## Zr6PtSe2 (P-62m)
DFT (r2SCAN) results
computed bandgap: 0.00 eV

## HfRhAl (P-62m)
DFT (r2SCAN) results
shortest Rh–Al distance: 2.52 Å
shortest Hf–Rh distance: 2.76 Å